{"compound": "a-InGaZnO (In:Ga:Zn = 3:1:1)", "system": "In atom (bonded to 6 O; 3.09 Å from the defect) at an O vacancy with one H 3.4 Å away (charge -1; as H on metal; the missing O was bonded to 2 In, 1 Ga and 1 Zn; the metals nearest to the vacant site are In at 1.9 Å, In at 1.9 Å, In at 2.5 Å, Zn at 2.5 Å and Ga at 3.3 Å)", "method": "DFT-r2SCAN", "remark": "such values missed their lab check, which had only other elements; a learned potential made the glass; metals trap two of the electrons, and in HSE06 such forms are almost never as stable as charge +1", "quadrupole coupling C_Q of ¹¹⁵In [MHz]": 279, "field-gradient asymmetry η": 0.56}
{"compound": "a-InGaZnO (In:Ga:Zn = 2:3:1)", "system": "In atom (bonded to 6 O; 3.27 Å from the defect) at an O vacancy with one H 2.0 Å away (charge -1; as H on metal; the missing O was bonded to 1 In and 2 Ga; the metals nearest to the vacant site are In at 1.5 Å, Ga at 2.0 Å, Ga at 2.6 Å, Zn at 3.3 Å and Ga at 3.4 Å)", "method": "LAK on r2SCAN geometries", "remark": "such values missed their lab check, which had only other elements; a learned potential made the glass; it may ionize in a larger cell; metals trap two of the electrons, and in HSE06 such forms are almost never as stable as charge +1", "quadrupole coupling C_Q of ¹¹⁵In [MHz]": -200}